GeO2, (001) film, about 11 Å thick, with Se for the outermost O by PBE+D3(BJ) => IP 6.32 eV
wurtzite BP, (10-10) face, film 8.3 angstroms in thickness by WC => IP 4.96 eV
zinc-blende InN, (110) face, film 3.6 angstroms in thickness by HSEsol => IP 6.14 eV
Sb2SeTe2 (R3m, #160), nanosheet, 3 layers thick by r2SCAN+D4 (remark: doubtful) => IP 4.21 eV
Ruddlesden-Popper Ba2SnO4 (I4/mmm, #139), (001) face, film 13.2 angstroms in thickness by DFT-LDA => IP 4.07 eV
NaCl-type AgCl, (001) face, film 10.9 angstroms in thickness by DFT (PBEsol) => IP 5.45 eV; vs measured: AgCl (Fm-3m): ionisation energy = 7.55 eV (UPS)
Bi3SbTe6, neutral antimony-on-bismuth antisite defect (Sb_Bi) (site 1 of 3) in a sheet, supercell size: 20 atoms by DFT-LDA => IP 5.48 eV
2H-WTe2, nanosheet, 1-layer-thick film by DFT-LDA => IP 4.80 eV
InCu3O2 (R-3m), (0001) surface, 6.5 Å film by DFT (PBEsol) => IP 4.79 eV
Y2Sc3AlN6 (yttrium scandium aluminum nitride) (C2/m, #12), (010) face, film 9.7 angstroms in thickness by DFT (PBE) => IP 2.80 eV
ScGaS3 (scandium gallium sulfide) (P3m1, #156), nanosheet, 1-layer-thick film by DFT-LDA (remark: doubtful) => IP 5.18 eV
GeSb2SeTe3 (R3m), sheet, 1 layer by DFT-LDA (remark: doubtful) => IP 4.60 eV
ilmenite CdSnO3, (11-20) face, film 8.2 angstroms in thickness by r2SCAN meta-GGA => IP 7.14 eV
Mg2CdZn2Te5 (Imm2), (010) surface, 6.7 Å film by DFT (PBEsol) => IP 5.37 eV
MgCl2 (magnesium chloride), nanosheet by PW91 => IP 8.34 eV
Mg2CdHg2S2Te3 (Cm, #8), (010) face, film 4.4 angstroms in thickness by DFT-LDA => IP 5.87 eV